silicon, carbon interstitial (C_i), total magnetic moment 1 μB for q = +1 and 0 μB for q = 0 | HISS (remark: such values missed their lab check) | vertical optical emission energy, conduction band to defect, charge +1 before capture: 0.77 eV | vertical excitation energy from the defect level to the CBM, initial charge state 0: 1.04 eV | Eem for hole capture at q = 0 (vertical, if radiative): 0.38 eV | E_opt (vertical), hole photoionization to the valence band from charge +1: 0.66 eV
amorphous mixed oxide of indium, gallium and zinc in the atomic proportions 3:1:1, In atom (bonded to 6 O; 3.51 Å from the defect) at an O vacancy holding one H (charge +1; as H on metal; the missing O was bonded to 3 In and 1 Zn; nearest metals In at 2.1 Å, In at 2.2 Å, Zn at 2.2 Å, In at 2.4 Å and Ga at 2.9 Å) | HSE06 on r2SCAN geometries (remark: such values missed their lab check, which had only other elements; a learned potential made the glass) | QCC C_Q for In-115: -201 MHz
CuZn in Pm-3m, no. 221, [111] tensile deformation with full transverse and shear relaxation | r2SCAN meta-GGA (remark: past the first instability in r2SCAN) | true stress σ at a tensile strain of 5%: 9.14 GPa | true stress σ at a tensile strain of 7.5%: 12.0 GPa | true stress σ at a tensile strain of 10%: 13.7 GPa | true stress σ at a tensile strain of 12.5%: 15.4 GPa | true stress σ at a tensile strain of 15%: 16.0 GPa | true stress σ at a tensile strain of 17.5%: 16.4 GPa
trimolybdenum silicide in Pm-3n, no. 223, suspended (111)-oriented film, 0.74 nm in thickness,, 11 atomic planes, top and bottom surfaces terminated by silicon | r2SCAN meta-GGA | relaxed interlayer distance between layers 1 and 2 from the top: 0.610 Å | relaxed interlayer distance between layers 2 and 3 from the top: 0.654 Å | relaxed interlayer distance between layers 3 and 4 from the top: 0.619 Å
N_O near the a-Al2O3/a-InGaZn4O7 interface, 6.4 Å deep in a-InGaZn4O7, measured from interface 1 | TASK (remark: one site in one model; one charge is only metastable; the glass itself may hold the carrier; includes a wider rearrangement of the stack; the same calculation in HSE06 missed its lab check) | Fermi level above the amorphous InGaZn4O7 VBM at which charge states +4 and +3 have equal formation energy: -0.53 eV
carbon in Fd-3m, no. 227, ruthenium at a substitutional site (Ru_C), charge -1, spin 1/2, about C3v symmetry, nucleus: C with 4 C at 1.54 to 1.56 Å, 3.1 Å from the atom with the most spin, mean of 3 alike | HSE06 hybrid DFT | isotropic ¹³C hyperfine coupling constant: 9.05 MHz | ¹³C anisotropic hyperfine parameter b (A∥ = a + 2b): 0.55 MHz | N↑ − N↓ in the atom's Voronoi cell: 0.004 electrons | net s-electron spin within the atom's projector augmented-wave sphere: 0.001 electrons | l = 1 component of the spin population in the atom's PAW sphere: 0.001 electrons
alpha-quartz SiO2 in P3221, Al on Si's site next to Ge on Si's site, net spin 2 μB at charge +1 and 1 μB at charge 0, in a metastable form at charge +1 | HSE06 + one-dimensional multiphonon theory (remark: the pair isn't bound at some charges; from an extrapolated curve; such values missed their lab check badly, and real capture can be far faster) | hole trapping cross-section at 300 K, direct multiphonon mechanism, trap charge 0 before capture: 4e-17 cm² | hole trapping cross-section at 150 K, direct multiphonon mechanism, trap charge 0 before capture: 2.7e-18 cm² | hole trapping cross-section at 450 K, direct multiphonon mechanism, trap charge 0 before capture: 1.4e-16 cm² | Cp (300 K, direct multiphonon capture, defect charge q = 0 before capture): 2.3e-10 cm³/s | local Arrhenius activation energy of the cross-section for capturing a hole at charge 0, near 300 K: 0.09 eV
magnesia, osmium at the magnesium position (Os_Mg), charge +2, spin 1, about D4h symmetry, nucleus: O with 1 Os at 2.05 Å and 5 Mg at 2.14 to 2.21 Å, 2.05 Å from the atom with the most spin, mean of 4 alike | DD-PBE0 on HSE06 geometries | isotropic ¹⁷O hyperfine constant A_iso: -1.68 MHz | axial component of the ¹⁷O hyperfine tensor, (A∥ − A_iso)/2: -4.36 MHz | ¹⁷O quadrupole coupling constant: -4.58 MHz | N↑ − N↓ in the atom's Voronoi cell: 0.044 electrons